Relaxed structures from a DFT study of As on Ga's site at the P core of the 90° Shockley partial in GaP (F-43m)

They can include metastable forms and reference structures, such as a clean host or a free molecule. Learned potentials proposed many of the starting structures, and made any amorphous part.

The defect in the dipole's cell (AsGa287P288, charge -1, net moment 1 μB), relaxed in r2SCAN:
576
Lattice="18.8726 -18.9398 0.0166 21.1277 18.9398 -0.0294 0 0 15.4207" pbc="T T T"
P 19.638 -16.176 0.023
Ga 21.842 -15.379 0.02
P 15.072 -13.015 0.024
P 21.748 -13.016 0.012
Ga 17.304 -12.224 0.021
P 10.562 -9.856 0.031
P 17.281 -9.856 0.012
Ga 19.512 -9.071 0.007
Ga 12.805 -9.05 0.008
P 19.554 -6.706 0.003
Ga 28.359 -5.971 0.001
Ga 8.268 -5.874 0.022
Ga 15.105 -5.901 0.003
P 8.178 -3.514 0.019
Ga 3.653 -2.752 0.019
Ga 17.501 -2.76 -0.002
P 17.828 -0.412 -0.002
Ga 1.049 0.398 0.028
P 34.071 2.713 0.023
P 20.336 2.758 -0.006
P 27.094 2.771 -0.007
Ga 16.007 3.6 -0.004
Ga 22.577 3.563 -0.003
Ga 36.294 3.556 0.008
P 16.079 5.941 -0.002
P 22.686 5.924 -0.002
P 29.429 5.879 0.046
Ga 18.282 6.722 -0.008
Ga 24.926 6.71 0.009
Ga 31.682 6.687 0.018
P 18.3 9.074 -0.007
P 24.958 9.076 0.002
Ga 13.876 9.829 -0.003
Ga 20.508 9.871 -0.009
Ga 27.195 9.868 0.017
P 13.842 12.182 0.016
P 20.464 12.23 -0.014
P 27.168 12.238 -0.001
Ga 16.037 12.977 -0.02
Ga 22.678 13.025 -0.011
P 22.564 15.384 -0.017
Ga 18.093 16.165 -0.023
Ga 30.579 -2.842 0.122
P 3.298 -0.398 0.075
Ga 7.592 0.392 0.052
Ga 29.413 3.491 0.106
Ga 13.386 0.584 0.232
P 31.117 -0.618 0.615
Ga 11.162 0.584 1.293
P 11.775 -3.429 1.792
P 33.327 -0.505 1.823
P 10.553 2.831 1.823
P 18.428 -13.014 1.945
P 25.043 -12.981 1.913
Ga 20.645 -12.227 1.939
P 13.913 -9.868 1.942
P 20.615 -9.865 1.933
P 27.222 -9.86 1.907
Ga 16.158 -9.071 1.942
Ga 22.829 -9.071 1.928
Ga 29.442 -9.133 1.913
P 29.434 -6.799 1.912
P 16.201 -6.697 1.942
P 22.859 -6.712 1.924
P 9.454 -6.629 1.946
Ga 18.449 -5.916 1.933
Ga 25.074 -5.937 1.917
Ga 11.714 -5.815 1.879
P 18.579 -3.552 1.936
P 25.162 -3.576 1.916
Ga 20.828 -2.751 1.92
Ga 27.37 -2.809 1.921
Ga 33.735 -2.812 1.938
Ga 14.127 -2.701 1.905
P 21.118 -0.395 1.917
P 27.647 -0.447 1.879
Ga 16.831 0.387 1.95
Ga 23.37 0.409 1.879
Ga 37.746 0.402 1.917
P 17.046 2.749 1.919
P 4.071 2.764 1.928
P 23.691 2.762 1.919
Ga 25.972 3.543 1.939
Ga 6.241 3.611 1.892
Ga 19.257 3.553 1.924
Ga 12.717 3.669 1.893
P 32.795 5.827 1.938
P 19.365 5.915 1.919
P 26.051 5.914 1.939
P 12.765 5.997 1.914
Ga 8.37 6.741 1.869
Ga 14.98 6.719 1.916
Ga 21.583 6.718 1.924
P 14.985 9.065 1.919
P 21.618 9.081 1.92
P 28.337 9.072 1.948
Ga 17.187 9.854 1.915
Ga 23.842 9.879 1.927
P 17.144 12.207 1.91
P 23.813 12.244 1.92
Ga 19.342 13.011 1.911
Ga 26.042 13.049 1.928
P 19.221 15.366 1.9
Ga 21.415 16.172 1.905
P 21.105 18.532 1.915
P 16.317 -16.174 1.955
Ga 18.532 -15.375 1.952
Ga 13.912 -12.258 1.954
Ga 9.444 -9.026 1.962
Ga 31.625 -6.016 1.99
P 4.825 -3.526 1.953
Ga 7.058 -2.682 1.984
P 14.634 -0.387 1.976
Ga 4.447 0.408 1.986
Ga 32.846 3.411 1.962
Ga 28.313 6.681 1.979
P 31.576 -3.682 2.073
P 6.734 -0.327 2.103
P 30.489 2.64 2.066
Ga 29.834 0.338 2.304
P 11.312 -0.35 3.521
Ga 34.413 0.372 3.747
Ga 26.12 -9.112 3.839
P 26.122 -6.772 3.843
P 12.818 -6.634 3.839
Ga 28.341 -6.082 3.839
P 28.333 -3.763 3.829
Ga 24.12 -2.765 3.845
Ga 10.756 -2.643 3.771
P 24.374 -0.407 3.832
P 36.692 -0.41 3.844
Ga 26.583 0.382 3.769
P 13.743 2.76 3.808
P 7.282 2.888 3.84
Ga 15.953 3.533 3.836
Ga 22.587 3.562 3.847
Ga 9.479 3.656 3.768
P 16.052 5.891 3.833
P 22.695 5.929 3.85
P 9.469 5.995 3.79
Ga 11.674 6.744 3.839
Ga 18.26 6.693 3.842
P 11.669 9.08 3.839
P 18.289 9.051 3.835
Ga 20.497 9.858 3.844
P 20.46 12.218 3.836
Ga 16.05 12.98 3.843
Ga 22.67 13.016 3.843
P 22.55 15.374 3.834
Ga 18.131 16.174 3.835
P 19.646 -16.176 3.878
Ga 21.851 -15.38 3.876
P 15.074 -13.022 3.877
P 21.746 -13.021 3.866
Ga 17.305 -12.229 3.871
Ga 23.95 -12.23 3.855
P 10.561 -9.869 3.883
P 17.282 -9.863 3.866
P 23.912 -9.877 3.853
Ga 19.512 -9.077 3.861
Ga 12.796 -9.029 3.862
P 19.553 -6.714 3.857
Ga 15.086 -5.876 3.869
Ga 21.777 -5.917 3.852
Ga 8.339 -5.769 3.879
P 21.896 -3.557 3.85
P 34.84 -3.607 3.851
P 15.185 -3.506 3.875
P 8.358 -3.356 3.88
Ga 3.632 -2.761 3.869
Ga 17.479 -2.744 3.865
P 3.299 -0.403 3.87
P 17.817 -0.396 3.916
Ga 1.069 0.402 3.855
Ga 13.523 0.383 3.884
Ga 20.066 0.402 3.872
P 27.07 2.715 3.882
P 34.067 2.727 3.875
P 20.346 2.76 3.851
Ga 36.298 3.551 3.851
P 29.429 5.847 3.927
Ga 24.935 6.726 3.859
Ga 31.682 6.669 3.87
P 24.976 9.1 3.854
Ga 13.888 9.81 3.852
Ga 27.22 9.907 3.866
P 13.87 12.148 3.869
P 27.221 12.296 3.853
Ga 30.457 -2.915 4.031
Ga 29.409 3.446 3.991
Ga 7.726 0.581 4.102
P 29.887 -0.612 4.609
Ga 9.944 0.575 5.164
P 27.817 -0.604 5.515
Ga 27.361 -2.911 5.749
P 33.452 -0.461 5.715
P 10.52 2.82 5.678
Ga 12.723 3.57 5.742
Ga 8.374 6.731 5.733
P 16.309 -16.178 5.813
Ga 18.529 -15.38 5.808
P 18.424 -13.018 5.802
P 25.041 -12.981 5.795
Ga 13.946 -12.22 5.803
Ga 20.643 -12.231 5.796
P 20.611 -9.869 5.79
P 27.225 -9.863 5.766
P 13.928 -9.844 5.788
Ga 16.171 -9.063 5.792
Ga 22.824 -9.077 5.779
Ga 29.441 -9.12 5.786
Ga 9.443 -9.031 5.808
P 29.438 -6.782 5.785
P 16.213 -6.697 5.784
P 22.853 -6.72 5.78
P 9.451 -6.634 5.804
Ga 25.071 -5.959 5.774
Ga 31.646 -6.045 5.813
Ga 18.458 -5.916 5.786
Ga 11.709 -5.818 5.784
P 4.799 -3.551 5.791
P 18.59 -3.556 5.783
P 25.148 -3.606 5.778
P 11.761 -3.427 5.78
Ga 20.838 -2.754 5.785
Ga 33.746 -2.823 5.771
Ga 7.018 -2.697 5.788
Ga 14.084 -2.68 5.823
P 21.143 -0.4 5.789
Ga 4.29 0.398 5.831
Ga 16.671 0.4 5.831
Ga 23.37 0.418 5.773
Ga 37.784 0.402 5.758
P 4.064 2.767 5.791
P 17.021 2.752 5.775
P 23.679 2.77 5.782
Ga 19.246 3.547 5.772
Ga 32.929 3.526 5.824
Ga 6.243 3.61 5.79
Ga 25.946 3.556 5.78
P 12.754 5.924 5.751
P 19.355 5.912 5.772
P 26.044 5.923 5.79
P 32.842 5.901 5.8
Ga 14.971 6.666 5.76
Ga 21.577 6.711 5.774
Ga 28.302 6.694 5.826
P 14.998 9.005 5.753
P 21.61 9.075 5.773
P 28.332 9.08 5.799
Ga 17.193 9.825 5.762
Ga 23.836 9.869 5.779
P 17.167 12.176 5.751
P 23.802 12.232 5.772
Ga 19.355 13.004 5.765
Ga 26.029 13.031 5.773
P 19.247 15.364 5.758
Ga 21.437 16.176 5.769
P 21.159 18.541 5.774
P 31.616 -3.703 5.888
P 6.479 -0.382 5.86
P 14.379 -0.328 5.941
P 30.691 2.678 5.939
Ga 31.293 0.366 6.233
P 9.793 -0.375 7.372
Ga 10.402 -2.667 7.619
P 24.538 -0.4 7.632
Ga 34.52 0.34 7.621
Ga 26.847 0.395 7.58
Ga 9.492 3.622 7.623
P 19.645 -16.175 7.739
Ga 21.848 -15.377 7.733
P 15.072 -13.018 7.736
P 21.752 -13.013 7.723
Ga 17.305 -12.225 7.731
Ga 23.948 -12.189 7.711
P 10.56 -9.857 7.74
P 17.281 -9.857 7.724
P 23.926 -9.838 7.707
Ga 12.804 -9.051 7.718
Ga 19.514 -9.07 7.719
Ga 26.142 -9.073 7.692
P 12.844 -6.673 7.693
P 19.556 -6.705 7.718
P 26.169 -6.718 7.701
Ga 28.388 -5.966 7.71
Ga 8.266 -5.874 7.731
Ga 15.104 -5.902 7.713
Ga 21.786 -5.912 7.712
P 34.854 -3.663 7.674
P 28.459 -3.601 7.713
P 8.175 -3.514 7.728
P 15.229 -3.541 7.707
P 21.921 -3.547 7.715
Ga 3.657 -2.754 7.735
Ga 17.498 -2.758 7.709
Ga 24.159 -2.75 7.71
P 17.823 -0.408 7.707
P 36.743 -0.427 7.692
Ga 20.049 0.407 7.691
P 27.111 2.741 7.681
P 34.077 2.696 7.745
P 7.332 2.774 7.697
P 20.332 2.762 7.703
P 13.812 2.881 7.697
Ga 16.005 3.6 7.703
Ga 22.573 3.567 7.703
Ga 36.302 3.554 7.72
P 16.076 5.94 7.7
P 22.682 5.928 7.707
P 9.462 5.963 7.655
Ga 11.673 6.701 7.677
Ga 18.279 6.721 7.701
Ga 24.923 6.711 7.716
Ga 31.679 6.686 7.723
P 11.673 9.037 7.682
P 18.297 9.074 7.7
P 24.956 9.077 7.711
Ga 13.902 9.742 7.677
Ga 20.506 9.869 7.702
Ga 27.193 9.868 7.724
P 13.901 12.065 7.668
P 20.467 12.227 7.699
P 27.165 12.238 7.708
Ga 16.068 12.931 7.676
Ga 22.68 13.023 7.703
P 22.569 15.381 7.7
Ga 18.137 16.146 7.687
P 3.313 -0.399 7.799
Ga 1.072 0.401 7.759
Ga 7.59 0.39 7.763
Ga 29.426 3.463 7.808
P 29.434 5.86 7.751
Ga 30.694 -2.938 7.902
Ga 13.383 0.583 7.941
P 31.233 -0.635 8.505
Ga 11.161 0.581 9.004
P 33.3 -0.645 9.397
P 11.773 -3.428 9.501
P 10.552 2.827 9.534
P 25.041 -12.983 9.624
Ga 20.649 -12.222 9.649
P 20.623 -9.86 9.644
P 27.216 -9.87 9.616
Ga 29.435 -9.163 9.625
Ga 22.838 -9.063 9.639
P 29.443 -6.832 9.615
P 22.876 -6.704 9.638
Ga 31.686 -6.247 9.63
Ga 18.448 -5.914 9.644
Ga 25.096 -5.926 9.629
Ga 11.713 -5.814 9.588
P 25.218 -3.566 9.644
P 18.576 -3.55 9.646
Ga 33.76 -2.975 9.612
Ga 27.436 -2.786 9.635
Ga 14.125 -2.699 9.614
Ga 20.824 -2.747 9.63
P 21.127 -0.392 9.61
P 27.676 -0.433 9.589
Ga 23.386 0.413 9.558
Ga 37.743 0.403 9.637
P 4.073 2.763 9.642
P 17.042 2.756 9.632
P 23.694 2.764 9.619
Ga 25.977 3.531 9.632
Ga 6.241 3.609 9.604
Ga 19.254 3.558 9.634
Ga 12.716 3.664 9.604
P 32.793 5.836 9.644
P 19.36 5.919 9.632
P 26.054 5.906 9.636
P 12.766 5.99 9.625
Ga 8.367 6.732 9.58
Ga 14.985 6.7 9.631
Ga 21.58 6.719 9.636
P 14.992 9.038 9.633
P 21.614 9.082 9.633
Ga 17.19 9.841 9.63
Ga 23.84 9.877 9.638
P 17.151 12.195 9.629
P 23.812 12.242 9.634
Ga 19.347 13.003 9.628
Ga 26.042 13.047 9.64
P 19.231 15.36 9.624
Ga 21.423 16.171 9.625
P 21.103 18.531 9.638
P 16.323 -16.174 9.668
Ga 18.54 -15.372 9.665
P 18.431 -13.012 9.656
Ga 13.913 -12.255 9.663
P 13.912 -9.866 9.652
Ga 16.158 -9.07 9.653
Ga 9.442 -9.023 9.669
P 16.2 -6.696 9.653
P 9.452 -6.627 9.655
P 31.674 -3.971 9.72
P 4.826 -3.528 9.668
Ga 7.059 -2.684 9.697
P 14.633 -0.385 9.686
Ga 4.456 0.407 9.706
Ga 16.828 0.393 9.66
Ga 32.832 3.427 9.664
Ga 28.313 6.68 9.678
P 28.336 9.072 9.651
P 6.74 -0.328 9.818
P 30.488 2.642 9.791
Ga 29.825 0.351 10.164
P 11.314 -0.35 11.233
Ga 26.147 -9.076 11.548
P 12.817 -6.63 11.548
Ga 28.419 -6.017 11.545
Ga 24.123 -2.762 11.548
Ga 10.757 -2.643 11.482
P 24.347 -0.402 11.523
P 36.578 -0.417 11.504
Ga 26.539 0.411 11.465
Ga 34.266 0.365 11.48
P 13.743 2.761 11.521
Ga 9.479 3.652 11.479
P 9.468 5.99 11.501
Ga 18.111 16.169 11.542
P 19.652 -16.171 11.59
Ga 21.858 -15.372 11.588
P 15.068 -13.027 11.586
P 21.754 -13.011 11.577
Ga 17.302 -12.232 11.581
Ga 23.96 -12.213 11.566
P 10.562 -9.861 11.591
P 17.282 -9.865 11.575
P 23.933 -9.853 11.563
Ga 19.512 -9.077 11.57
Ga 12.797 -9.024 11.572
P 19.555 -6.714 11.566
P 26.18 -6.717 11.55
Ga 15.085 -5.873 11.578
Ga 21.779 -5.915 11.559
Ga 8.34 -5.769 11.589
P 21.899 -3.555 11.554
P 28.517 -3.646 11.556
P 34.827 -3.623 11.587
P 15.182 -3.504 11.584
P 8.36 -3.357 11.591
Ga 3.631 -2.763 11.584
Ga 17.474 -2.741 11.572
As 30.678 -2.719 11.592
P 3.296 -0.404 11.585
P 17.822 -0.393 11.62
Ga 1.066 0.404 11.572
Ga 13.525 0.383 11.596
Ga 20.073 0.405 11.572
P 27.068 2.732 11.587
P 34.044 2.728 11.57
P 20.347 2.762 11.557
P 7.282 2.886 11.552
Ga 15.952 3.538 11.555
Ga 36.291 3.545 11.555
Ga 22.589 3.56 11.553
P 16.049 5.897 11.561
P 22.697 5.927 11.557
P 29.425 5.871 11.631
Ga 11.674 6.734 11.551
Ga 18.258 6.694 11.559
Ga 24.938 6.72 11.563
Ga 31.68 6.682 11.578
P 11.669 9.067 11.551
P 18.285 9.053 11.558
P 24.978 9.094 11.561
Ga 13.899 9.767 11.579
Ga 20.495 9.857 11.56
Ga 27.22 9.905 11.573
P 13.883 12.093 11.59
P 20.456 12.218 11.557
P 27.222 12.293 11.562
Ga 16.048 12.96 11.564
Ga 22.668 13.014 11.558
P 22.549 15.373 11.554
Ga 29.406 3.481 11.703
Ga 7.73 0.58 11.816
P 29.651 -0.515 12.482
Ga 9.948 0.575 12.877
P 27.636 -0.495 13.326
P 33.334 -0.442 13.447
Ga 37.707 0.397 13.446
P 10.523 2.822 13.391
Ga 8.373 6.733 13.442
P 16.297 -16.177 13.515
Ga 18.523 -15.382 13.514
P 18.421 -13.019 13.511
P 25.041 -12.979 13.505
Ga 13.951 -12.21 13.514
Ga 20.641 -12.231 13.505
P 20.613 -9.868 13.499
P 27.223 -9.861 13.477
P 13.931 -9.836 13.497
Ga 16.173 -9.059 13.501
Ga 22.828 -9.073 13.487
Ga 29.437 -9.125 13.492
Ga 9.444 -9.029 13.52
P 29.427 -6.786 13.501
P 16.213 -6.694 13.493
P 22.861 -6.717 13.484
P 9.453 -6.633 13.515
Ga 31.626 -6.058 13.499
Ga 25.079 -5.952 13.476
Ga 18.458 -5.915 13.492
Ga 11.71 -5.817 13.496
P 4.801 -3.553 13.502
P 18.586 -3.556 13.487
P 25.172 -3.601 13.463
P 11.762 -3.426 13.492
Ga 20.831 -2.753 13.485
Ga 27.376 -2.833 13.463
Ga 33.702 -2.796 13.488
Ga 7.02 -2.697 13.5
Ga 14.085 -2.679 13.534
P 21.136 -0.4 13.494
Ga 4.292 0.399 13.54
Ga 16.677 0.4 13.542
Ga 23.359 0.421 13.481
P 4.066 2.768 13.502
P 17.024 2.752 13.488
P 23.678 2.772 13.491
Ga 19.25 3.545 13.483
Ga 6.244 3.612 13.5
Ga 12.725 3.572 13.456
Ga 25.944 3.562 13.494
Ga 32.924 3.555 13.537
P 12.755 5.927 13.467
P 19.359 5.91 13.485
P 26.043 5.928 13.5
P 32.848 5.923 13.504
Ga 14.968 6.682 13.492
Ga 21.582 6.708 13.485
Ga 28.3 6.705 13.537
P 14.987 9.027 13.507
P 21.613 9.071 13.485
P 28.332 9.088 13.509
Ga 17.187 9.834 13.486
Ga 23.839 9.864 13.488
P 17.149 12.188 13.487
P 23.804 12.228 13.483
Ga 19.341 13.012 13.481
Ga 26.031 13.029 13.484
P 19.223 15.374 13.475
Ga 21.418 16.18 13.478
P 21.106 18.543 13.462
P 31.564 -3.707 13.55
P 6.481 -0.382 13.572
P 30.682 2.761 13.646
P 14.383 -0.327 13.652
Ga 31.149 0.451 13.95
P 9.794 -0.374 15.084
Ga 10.404 -2.667 15.331
Ga 26.743 0.44 15.346
Ga 9.495 3.629 15.333
Ga 23.944 -12.193 15.421
P 23.92 -9.844 15.418
Ga 26.135 -9.079 15.405
P 12.845 -6.672 15.404
P 26.15 -6.729 15.41
Ga 21.783 -5.914 15.415
P 28.397 -3.618 15.413
P 34.79 -3.614 15.412
P 15.231 -3.542 15.417
P 21.91 -3.549 15.41
Ga 24.144 -2.753 15.397
P 24.477 -0.397 15.37
P 36.698 -0.413 15.397
Ga 34.456 0.345 15.379
Ga 20.054 0.403 15.406
P 7.335 2.777 15.406
P 13.815 2.882 15.41
P 9.465 5.971 15.364
Ga 11.676 6.714 15.389
P 11.671 9.054 15.394
